Calculated properties

face-centered cubic Ag(100) on a cubic CoAl(100) substrate, fit 3; r²SCAN+rVV10; work of separation 3.88 J/m²; shortest distance across 2.68 Å; contact potential -0.0343 eV
Fm-3m CaF2(111) on Ibam SiS2(100), fit 4; r²SCAN+rVV10; work of separation 0.108 J/m²; shortest distance across 3.00 Å; interface dipole -0.0240 eV
R-3 CaPdF6(01-12) on R-3 CaPtF6(01-12); r²SCAN+rVV10; work of separation 0.944 J/m²; shortest distance across 2.26 Å; interface dipole -0.122 eV
Fm-3m ZrO2(111) on P42/mnm MgF2(100); r²SCAN+rVV10; work of separation 1.17 J/m²; shortest distance across 1.98 Å; interface dipole -0.559 eV